[PBEsol] CdCrSe2 in R3m, #160, +1% [11-20] uniaxial strain: average volume per atom = 25.6 Å^3/atom